Simulation summary

We ran LAK on tetragonal SnSiC (I-4m2) and found that its mean density of states in a window of roughly ±0.4 eV centred on EF is 0.274 states/eV per atom.
We ran DFT-PBEsol on orthorhombic ruthenium bismuth antimonide (Ru2BiSb) (Pmc21) (superlattice with 1/1 periodicity) and found that its mean density of states in a window of roughly ±0.4 eV centred on EF is 0.928 states/eV per atom.
When Ru2Ni4Al2C (P4/mmm) is calculated with DFT (r2SCAN), the formation energy per atom is -0.3 eV per atom.
We ran BEEF-vdW on orthorhombic TiZrLa2SiGe (P222) (superlattice with 2/2 periodicity) (remark: doubtful: it includes the strain energy of another functional's geometry) and found that its formation energy per atom is -0.6 eV per atom.
We ran hybrid DFT (HSE06) on BaSr2TeSe2 (Cc) and found that its average distance from Se to its 6 nearest neighbors is 3.242 Å.
We ran hybrid DFT (HSE06) on tetragonal HfSiO4 (I41/amd) and found that its conduction-band effective mass is 3.16 mₑ.
We ran DFT (LDA) on rhombohedral intermetallic Ti2Co3Ir3 (R-3m) (superlattice with 1/1 periodicity) and found that its atomic volume is 13 A^3/atom.
When cubic intermetallic HfFeIrGa (F-43m) is calculated with LAK, the theoretical bandgap energy is 0.4 eV.
When orthorhombic niobium boride (Nb2B3) (Cmcm) is calculated with r2SCAN-L, the mean density of states in a window of roughly ±0.4 eV centred on EF is 0.292 states/eV per atom.
We ran DFT-PBEsol on hexagonal barium silver bismuth antimonide (Ba2Ag2BiSb) (P-6m2) (superlattice with 1/1 periodicity) and found that its density ρ is 7.300 g/cc, its mean nearest-neighbour (NN) spacing is 3.071 Å, its lattice parameter along the a axis is 4.861 Å, its c lattice constant is 9.128 Å, its average distance from Bi to its 3 nearest neighbors is 2.807 Å and its average distance from Sb to its 3 nearest neighbors is 2.807 Å.
When TaCoIr (Pmmm) (1 + 1 superlattice) is calculated with DFT (r2SCAN), the average distance from Co to its 12 nearest neighbors is 2.692 Å.
When Y6Ru4ZnCd (P4/mmm) (2 + 2 superlattice) is calculated with MS1 (remark: doubtful: it includes the strain energy of another functional's geometry), the formation energy per atom is -0.4 eV per atom.